HSE06 on r²SCAN geometries gives an In atom (neighbours O at 2.02, 2.15, 2.17, 2.22 and 2.45 Å; H at 2.08 Å; nearest metal Ga at 2.97 Å; 2.08 Å from the defect) at interstitial H (charge 0; as H on metal; nearest metals Zn at 1.6 Å, In at 2.1 Å, Zn at 3.2 Å, In at 3.5 Å and Ga at 3.6 Å) in amorphous InGaZnO4 of low density (4.75 g/cm³) (remark: a learned potential made the glass; the structure isn't a minimum in HSE06; this form is never the stable one in HSE06) an atomic s spin population ρ_s in the PAW sphere of -0.011 electrons, a p spin population ρ_p inside the atom's PAW sphere of 0.001 electrons and a n_d↑ − n_d↓ in the atom's PAW sphere of 0.017 electrons.